According to PET-OMat-S (machine-learned potential), NbRu2NiAl2 in Amm2, #38 (remark: without LO-TO splitting) has an ω_max(Γ) of 352 1/cm.
According to SevenNet-0 (machine-learned potential), Co3ZnGa2 in P4/mmm, #123 has a polycrystalline shear modulus in the Voigt-Reuss-Hill approximation of 56.48 GPa, a polycrystalline Young's modulus (Hill) of 153.2 GPa, an elastic stiffness c11 of 209.1 GPa, an elastic stiffness c12 of 165.3 GPa, an elastic stiffness c13 of 162.2 GPa and an elastic stiffness c33 of 206.4 GPa.
At the r2SCAN level, W2MoSi5C8 in R3m, #160 shows a lattice constant a of 3.098 Å and a c of 65.26 Å.
According to SCAN, neutral O at an interstitial site in MoPd9Ag2 in P4/mmm, #123 (periodic cell with 24 atoms) has a D(E) averaged from about 0.4 eV below to about 0.4 eV above EF of 0.751 states/eV per atom.